Simulation summary

formula	case	method	remark	result
rhombohedral (R3m) InGaZnO4 in which 1.56% of the O is replaced by Br ([Br] = 7.7×10²⁰ cm⁻³)	Ga and Zn in separate layers, periodic neutral dopants, site beside 1 Ga and 3 Zn, undoped r2SCAN lattice, no SOC	TASK on r²SCAN geometries	not checked against measurements	zone-folding-corrected Fermi velocity ratio vF(doped)/vF(undoped band) 1.02; spectral weight of the unfolded band at the Fermi surface 98 %; Br character of the band at the Fermi surface 0.8 %; pre-doping band weight on the replaced atom at EF 0.7 %
bromine-doped 2H-WSe2 (P63/mmc) at a doping level of 3.2×10²⁰ atoms/cm³ (1% Se-site substitution)	periodically doped bulk layered solid, neutral dopants, cell held at the pristine r2SCAN+rVV10 size and shape, no spin-orbit interaction	LAK on r²SCAN+rVV10 geometries	not checked against measurements	zone-folding-corrected Fermi velocity ratio vF(doped)/vF(undoped band) 0.84; spectral weight of the unfolded band at the Fermi surface 71 %; Br character of the band at the Fermi surface 2.9 %; pre-doping band weight on the replaced atom at EF 0.4 %
mercury-doped InP (F-43m) with a dopant concentration of 6.1×10²⁰ atoms/cm³ (3.12% of the indium replaced)	periodic impurity array (q = 0), undoped r2SCAN+rVV10 latt. params., w/o SOC	LAK on r²SCAN geometries	not checked against measurements	zone-folding-corrected Fermi velocity ratio vF(doped)/vF(undoped band) 0.98; spectral weight of the unfolded band at the Fermi surface 82 %; Hg character of the band at the Fermi surface 6.0 %; pre-doping band weight on the replaced atom at EF 0.8 %
gallium-doped InSb (F-43m) with a dopant concentration of 4.5×10²⁰ atoms/cm³ (3.12% of the indium replaced)	periodic impurity array (q = 0), undoped r2SCAN+rVV10 latt. params., w/o SOC	HSE06 on r²SCAN geometries	not checked against measurements	relative conduction band velocity at EF assuming one electron per dopant (doped over undoped, with the dopant-array band-folding correction) 1; unfolded conduction-band spectral weight at the Fermi level expected for one electron per dopant 99 %; Ga-derived fraction of the conduction band (CB) at the nominal Fermi level for one electron per impurity 2.7 %; wavefunction weight of the undoped conduction band on the replaced atom, at the nominal Fermi level for one electron per impurity atom 1.7 %
antimony-doped 2H-WSe2 (P63/mmc) at a doping level of 6.7×10²⁰ atoms/cm³ (2.08% Se-site substitution)	periodically doped bulk layered solid, neutral dopants, cell held at the pristine r2SCAN+rVV10 size and shape, no spin-orbit interaction	TASK on r²SCAN+rVV10 geometries	not checked against measurements	zone-folding-corrected Fermi velocity ratio vF(doped)/vF(undoped band) 0.90; spectral weight of the unfolded band at the Fermi surface 75 %; Sb character of the band at the Fermi surface 6.5 %; pre-doping band weight on the replaced atom at EF 0.5 %
heavily thallium-doped 4H-SiC (P6_3mc) with 1.56% carbon-site substitution (7.6×10²⁰ cm⁻³)	neutral dopant in a periodic supercell, hexagonal site with 4 Si neighbors, undoped r2SCAN lattice parameters, 3m site symmetry, without SOC	HSE06 on r²SCAN geometries	not checked against measurements; another form is close in energy, and other methods may prefer it	normalized valence-band group velocity (to the undoped band), corrected for dopant-superlattice folding, at the one-hole-per-dopant level 0.93; spectral weight retained by the unfolded valence band at the level one hole per dopant would reach 84 %; percentage of valence-band character on Tl at the hole Fermi level for one hole per dopant 0.4 %; pristine-crystal projected weight of the VB on the substituted atom at the level one hole per dopant would reach 1.2 %
tin-doped GaAs (F-43m) with a dopant concentration of 3.4×10²⁰ atoms/cm³ (1.56% of the arsenic replaced)	periodically doped with neutral impurities, r2SCAN cell parameters from before doping, excluding SOC	TASK on r²SCAN geometries	not checked against measurements; its carriers are neither clearly free nor bound	normalized valence-band group velocity (to the undoped band), corrected for dopant-superlattice folding, at the one-hole-per-dopant level 0.85; spectral weight retained by the unfolded valence band at the level one hole per dopant would reach 59 %; percentage of valence-band character on Sn at the hole Fermi level for one hole per dopant 14 %; pristine-crystal projected weight of the VB on the substituted atom at the level one hole per dopant would reach 1.2 %
anatase TiO2 (I41/amd) with Hf at 6.25% of the Ti positions and a dopant density of 1.8 × 10²¹ /cm³	periodically doped with neutral impurities, r2SCAN cell parameters from before doping, excluding SOC	DFT (r2SCAN)	not checked against measurements	relative conduction band velocity at EF assuming one electron per dopant (doped over undoped, with the dopant-array band-folding correction) 1.02; unfolded conduction-band spectral weight at the Fermi level expected for one electron per dopant 92 %; Hf-derived fraction of the conduction band (CB) at the nominal Fermi level for one electron per impurity 0.4 %; wavefunction weight of the undoped conduction band on the replaced atom, at the nominal Fermi level for one electron per impurity atom 6.0 %
Si3Ge (P-4m2) with O on 2.08% of the Si sites (7.5×10²⁰ cm⁻³)	ordered alloy, periodic array of neutral dopants, site beside 2 Si and 2 Ge, at the undoped r2SCAN lattice, site symmetry mm2, no spin-orbit coupling	TASK on r²SCAN geometries	not checked against measurements	relative conduction band velocity at EF assuming one electron per dopant (doped over undoped, with the dopant-array band-folding correction) 0.90; unfolded conduction-band spectral weight at the Fermi level expected for one electron per dopant 85 %; O-derived fraction of the conduction band (CB) at the nominal Fermi level for one electron per impurity 1.4 %; wavefunction weight of the undoped conduction band on the replaced atom, at the nominal Fermi level for one electron per impurity atom 1.5 %
ZnO (P63mc) with S on 1.39% of the O sites (5.9×10²⁰ cm⁻³)	periodic array of neutral dopants, at the undoped r2SCAN lattice, no spin-orbit coupling	LAK on r²SCAN geometries	not checked against measurements	relative conduction band velocity at EF assuming one electron per dopant (doped over undoped, with the dopant-array band-folding correction) 1; unfolded conduction-band spectral weight at the Fermi level expected for one electron per dopant 98 %; S-derived fraction of the conduction band (CB) at the nominal Fermi level for one electron per impurity 0.8 %; wavefunction weight of the undoped conduction band on the replaced atom, at the nominal Fermi level for one electron per impurity atom 0.7 %
arsenic-doped CdTe (F-43m) with a dopant concentration of 4.5×10²⁰ atoms/cm³ (3.12% of the tellurium replaced)	periodic impurity array (q = 0), undoped r2SCAN+rVV10 latt. params., w/o SOC	TASK on r²SCAN geometries	not checked against measurements	zone-folding-corrected Fermi velocity ratio vF(doped)/vF(undoped band) 0.98; spectral weight of the unfolded band at the Fermi surface 85 %; As character of the band at the Fermi surface 8.0 %; pre-doping band weight on the replaced atom at EF 2.6 %
GaAs (F-43m) with Ca on 3.12% of the Ga sites (6.9×10²⁰ cm⁻³)	periodic array of neutral dopants, at the undoped r2SCAN lattice, no spin-orbit coupling	LAK on r²SCAN geometries	not checked against measurements; the mass is rough, as the band is strongly mixed	zone-folding-corrected Fermi velocity ratio vF(doped)/vF(undoped band) 0.72
hexagonal ZnO (P63mc) in which Lu substitutes for 1.39% of the Zn (dopant concentration 5.9×10²⁰ cm⁻³)	periodically doped with neutral impurities, r2SCAN cell parameters from before doping, excluding SOC	DFT (r2SCAN)	not checked against measurements	zone-folding-corrected Fermi velocity ratio vF(doped)/vF(undoped band) 1; spectral weight of the unfolded band at the Fermi surface 99 %; Lu character of the band at the Fermi surface 0.8 %; pre-doping band weight on the replaced atom at EF 0.6 %
InGaZnO4 (space group R3m) doped with 3.1×10²¹ cm⁻³ Br on 6.25% of the O sites	Ga/Zn layer-ordered crystal, charge-neutral dopants repeated periodically, Ga_1Zn_3-coordinated site of symmetry 3m, cell at the pristine-host r2SCAN lattice, spin-orbit omitted	HSE06 on r²SCAN geometries	not checked against measurements; the structure may be peculiar to so small a cell; the mass is rough, as the band is strongly mixed	zone-folding-corrected Fermi velocity ratio vF(doped)/vF(undoped band) 0.99
SiGe (F-43m) with Tl on 1.56% of the Si sites (3.7×10²⁰ cm⁻³)	ordered alloy, periodic array of neutral dopants, at the undoped r2SCAN lattice, no spin-orbit coupling	TASK on r²SCAN geometries	not checked against measurements	zone-folding-corrected Fermi velocity ratio vF(doped)/vF(undoped band) 0.89; spectral weight of the unfolded band at the Fermi surface 72 %; Tl character of the band at the Fermi surface 6.9 %; pre-doping band weight on the replaced atom at EF 0.6 %
cubic In2O3 (Ia-3) doped with 1.9×10²¹ cm⁻³ I (4.17% of the O sites)	periodically doped with neutral impurities, r2SCAN cell parameters from before doping, excluding SOC	LAK on r²SCAN geometries	not checked against measurements	zone-folding-corrected Fermi velocity ratio vF(doped)/vF(undoped band) 0.97; spectral weight of the unfolded band at the Fermi surface 87 %; I character of the band at the Fermi surface 3.1 %; pre-doping band weight on the replaced atom at EF 1.9 %
diamond (Fd-3m) with As on 1.56% of the C sites (2.8×10²¹ cm⁻³)	periodic array of neutral dopants, at the undoped r2SCAN lattice, no spin-orbit coupling	HSE06 on r²SCAN geometries	not checked against measurements	zone-folding-corrected Fermi velocity ratio vF(doped)/vF(undoped band) 0.94; spectral weight of the unfolded band at the Fermi surface 86 %; As character of the band at the Fermi surface 10 %; pre-doping band weight on the replaced atom at EF 1.6 %
3C-SiC (F-43m) with Mg on 6.25% of the C sites (3.0×10²¹ cm⁻³)	periodic array of neutral dopants, at the undoped r2SCAN lattice, site symmetry 3m, no spin-orbit coupling	LAK on r²SCAN geometries	not checked against measurements; another form is close in energy, and other methods may prefer it	normalized valence-band group velocity (to the undoped band), corrected for dopant-superlattice folding, at the one-hole-per-dopant level 0.99; spectral weight retained by the unfolded valence band at the level one hole per dopant would reach 57 %; percentage of valence-band character on Mg at the hole Fermi level for one hole per dopant 0.4 %; pristine-crystal projected weight of the VB on the substituted atom at the level one hole per dopant would reach 4.5 %
Sb-doped AlN (P63mc, 2.78% of N sites substituted, 1.3×10²¹ cm⁻³)	periodically doped with neutral impurities, r2SCAN cell parameters from before doping, excluding SOC	HSE06 on r²SCAN geometries	not checked against measurements	relative conduction band velocity at EF assuming one electron per dopant (doped over undoped, with the dopant-array band-folding correction) 0.87; unfolded conduction-band spectral weight at the Fermi level expected for one electron per dopant 57 %; Sb-derived fraction of the conduction band (CB) at the nominal Fermi level for one electron per impurity 1.7 %; wavefunction weight of the undoped conduction band on the replaced atom, at the nominal Fermi level for one electron per impurity atom 0.8 %
β-Ga2O3:Te (C2/m) with [Te] = 1.6×10²¹ cm⁻³ (4.17% of the Ga sites)	uncharged dopants in a regular array, each next to 6 oxygen atoms, r2SCAN lattice as before doping, mirror-only site symmetry, SOC ignored	LAK on r²SCAN geometries	not checked against measurements; another form is close in energy, and other methods may prefer it	relative conduction band velocity at EF assuming one electron per dopant (doped over undoped, with the dopant-array band-folding correction) 0.90; unfolded conduction-band spectral weight at the Fermi level expected for one electron per dopant 82 %; Te-derived fraction of the conduction band (CB) at the nominal Fermi level for one electron per impurity 6.2 %; wavefunction weight of the undoped conduction band on the replaced atom, at the nominal Fermi level for one electron per impurity atom 2.1 %
B-doped AlN (P63mc, 2.78% of Al sites substituted, 1.3×10²¹ cm⁻³)	periodically doped with neutral impurities, r2SCAN cell parameters from before doping, excluding SOC	TASK on r²SCAN geometries	not checked against measurements	relative conduction band velocity at EF assuming one electron per dopant (doped over undoped, with the dopant-array band-folding correction) 0.90; unfolded conduction-band spectral weight at the Fermi level expected for one electron per dopant 79 %; B-derived fraction of the conduction band (CB) at the nominal Fermi level for one electron per impurity 6.0 %; wavefunction weight of the undoped conduction band on the replaced atom, at the nominal Fermi level for one electron per impurity atom 1.8 %
β-Ga2O3 (C2/m) with V on 1.67% of the Ga sites (6.3×10²⁰ cm⁻³)	periodic array of neutral dopants, site beside 6 O, at the undoped r2SCAN lattice, no spin-orbit coupling	TASK on r²SCAN geometries	not checked against measurements	relative conduction band velocity at EF assuming one electron per dopant (doped over undoped, with the dopant-array band-folding correction) 0.98; unfolded conduction-band spectral weight at the Fermi level expected for one electron per dopant 98 %; V-derived fraction of the conduction band (CB) at the nominal Fermi level for one electron per impurity 0.7 %; wavefunction weight of the undoped conduction band on the replaced atom, at the nominal Fermi level for one electron per impurity atom 0.9 %